Calculated properties

We ran PBEsol on a neutral Bi monovacancy in rhombohedral AgBiS₂ (R3̄m) (28 atoms per supercell, pure elements as reference) and found that its E_f is 1.73 eV.

When neutral H at an interstitial site in 1T-TiTe₂ (P3̄m1) (27-atom cell, Te-rich growth conditions) is calculated with PET-OMat-S (machine-learned potential) (remark: doubtful: it includes the strain energy of another functional's geometry), the E_f is 0.55 eV.